First-principles data

crystal, space group, case, method, remark, result
cubic perovskite BaMoO3, #221, -, r2SCAN+SOC, -, "near-Fermi-level density of states (DOS, window half-width ≈ 0.4 eV) 0.405 states/eV per atom"
ZrNiCuAl, F-43m, "Ag substituting for Cu, 1 in 8", r²SCAN, -, "near-Fermi-level density of states (DOS, window half-width ≈ 0.4 eV) 0.446 states/eV per atom"
NbMo7, #123, -, GGA-PBEsol, -, "near-Fermi-level density of states (DOS, window half-width ≈ 0.4 eV) 0.543 states/eV per atom"
Sc2PtPd, P4/mmm, "Lu substituting for Sc, 1 in 16", r2SCAN+rVV10, -, "near-Fermi-level density of states (DOS, window half-width ≈ 0.4 eV) 0.589 states/eV per atom"
Sr2Pt4Zn3In, #115, "neutral antisite strontium on the platinum sublattice (SrPt) (site 1 of 3), periodic cell with 30 atoms", optB88-vdW, -, "near-Fermi-level density of states (DOS, window half-width ≈ 0.4 eV) 0.419 states/eV per atom"
ZrNi2Al5, #139, "hafnium-for-zirconium substitution (HfZr), 1 in every 5 substituted", optB86b-vdW, -, "near-Fermi-level density of states (DOS, window half-width ≈ 0.4 eV) 0.312 states/eV per atom"
Ca2Au4InAl3, #115, "neutral vacant aluminum site (VAl) (5-fold site), periodic cell with 30 atoms", HSE, -, "near-Fermi-level density of states (DOS, window half-width ≈ 0.4 eV) 0.355 states/eV per atom"
Heusler VCo2Ga, -, "iridium-for-cobalt substitution (Ir_Co), doped with 25% iridium", OFR2, -, "near-Fermi-level density of states (DOS, window half-width ≈ 0.4 eV) 0.491 states/eV per atom; net spin magnetisation per cell 4 μB; largest atomic spin magnetic moment 1.231 μB"
Zr5Ge3O, #193, "neutral vacant oxygen site (VO), periodic cell with 36 atoms", r²SCAN, -, "near-Fermi-level density of states (DOS, window half-width ≈ 0.4 eV) 0.426 states/eV per atom"
Co2HfSi2, I4/mmm, "Mn substituting for Co, 1 in 10", r2SCAN+rVV10, -, "near-Fermi-level density of states (DOS, window half-width ≈ 0.4 eV) 0.497 states/eV per atom"
Nb2CN, #156, "tungsten-for-niobium substitution (WNb) (site 3 of 4), doped with 6.25% tungsten", HISS, doubtful: this method may have relaxed the cell to another structure than the given one, "near-Fermi-level density of states (DOS, window half-width ≈ 0.4 eV) 0.273 states/eV per atom"
Mg6LaCu2, #123, "neutral antisite magnesium on the lanthanum sublattice (MgLa), periodic cell with 72 atoms", GGA-PBEsol, -, "near-Fermi-level density of states (DOS, window half-width ≈ 0.4 eV) 0.528 states/eV per atom"